First-principles data

Ge (Fd-3m) doped with 1.56 at.% substitutional As (6.8×10²⁰ cm⁻³) (periodic dopants in the neutral charge state, undoped r2SCAN lattice vectors, spin-orbit effects omitted, bottom of the conduction band taken at L) was studied in TASK on r2SCAN geometries (remark: the same calculation in HSE06 missed its lab check), where its Burstein–Moss shift of the undoped host at the same electron concentration in the rigid-band approximation equals 0.540 eV, its optical effective mass of the undoped host in the rigid-band approximation at the same electron concentration equals 0.166 m_e and its unscreened ħω_p (undoped host, rigid bands, same electron concentration) equals 2.38 eV. Within HSE06 on r2SCAN geometries, Ge (Fd-3m) doped with 1.56 at.% substitutional Ga (6.8×10²⁰ cm⁻³) (periodic dopants in the neutral charge state, undoped r2SCAN lattice vectors, spin-orbit effects omitted, bottom of the conduction band taken at L) (remark: this method missed its lab check) is found to have a shift of the absorption edge to higher energy in the dopant-free host with the same number of holes in jellium of 0.588 eV, a m*_opt (undoped host + jellium, same hole concentration) of 0.289 m_e and an unscreened plasma energy of the undoped host at the same hole concentration with a jellium background of 1.80 eV. Within TASK on r2SCAN geometries, InAs:Be (F-43m, N_Be = 6.6×10²⁰ cm⁻³, 3.7% of In sites) (ordered doping with neutral centers, lattice parameters constrained to undoped r2SCAN+rVV10 values, excluding spin-orbit coupling) (remark: the same calculation in HSE06 missed its lab check) is found to have a Moss–Burstein shift from rigid-band doping of the pure host to the same hole concentration of 0.403 eV, an optical effective mass m*_opt (undoped host, rigid bands, same hole concentration) of 0.464 m_e and a ħω_p (unscreened, undoped host in the RBA, equal hole density) of 1.40 eV. InP:Si (F-43m, N_Si = 3.1×10²⁰ cm⁻³, 1.56% of In sites) (ordered doping with neutral centers, lattice parameters constrained to undoped r2SCAN+rVV10 values, excluding spin-orbit coupling) was studied in TASK on r2SCAN geometries (remark: the same calculation in HSE06 missed its lab check), where its Burstein–Moss shift of the undoped host at the same electron concentration in the rigid-band approximation equals 0.712 eV, its optical effective mass of the undoped host in the rigid-band approximation at the same electron concentration equals 0.267 m_e and its unscreened ħω_p (undoped host, rigid bands, same electron concentration) equals 1.26 eV. Within TASK on r2SCAN geometries, GaN (P63mc) with Cd on 2.08% of the Ga sites (9.2×10²⁰ cm⁻³) (periodic array of neutral dopants, at the undoped r2SCAN lattice, no spin-orbit coupling) (remark: the same calculation in HSE06 missed its lab check) is found to have an increase in the optical gap ΔE_g,opt of -0.009 eV. InAs:Sn (F-43m, N_Sn = 6.6×10²⁰ cm⁻³, 3.7% of In sites) (ordered doping with neutral centers, lattice parameters constrained to undoped r2SCAN+rVV10 values, excluding spin-orbit coupling) was studied in DFT-r2SCAN (remark: the same calculation in HSE06 missed its lab check), where its Burstein–Moss shift of the undoped host at the same electron concentration in the rigid-band approximation equals 1.449 eV, its optical effective mass of the undoped host in the rigid-band approximation at the same electron concentration equals 0.239 m_e and its unscreened ħω_p (undoped host, rigid bands, same electron concentration) equals 1.95 eV. β-Ga2O3 (C2/m) with substitutional Hf_Ga at a concentration of 1.6×10²¹ cm⁻³ (4.17% of Ga sites) (r2SCAN cell dimensions of the dopant-free crystal, periodic neutral dopants on 6-coordinate sites with O ligands, local point group m, spin-orbit effects excluded) was studied in LAK on r2SCAN geometries (remark: the same calculation in HSE06 missed its lab check), where its Burstein–Moss shift of the undoped host at the same electron concentration in the rigid-band approximation equals 1.350 eV, its optical effective mass of the undoped host in the rigid-band approximation at the same electron concentration equals 0.483 m_e and its unscreened ħω_p (undoped host, rigid bands, same electron concentration) equals 2.13 eV. Within TASK on r2SCAN geometries, InAs:Cd (F-43m, N_Cd = 6.6×10²⁰ cm⁻³, 3.7% of In sites) (ordered doping with neutral centers, lattice parameters constrained to undoped r2SCAN+rVV10 values, excluding spin-orbit coupling) (remark: the same calculation in HSE06 missed its lab check) is found to have a Moss–Burstein shift from rigid-band doping of the pure host to the same hole concentration of 0.403 eV, an optical effective mass m*_opt (undoped host, rigid bands, same hole concentration) of 0.464 m_e and a ħω_p (unscreened, undoped host in the RBA, equal hole density) of 1.40 eV.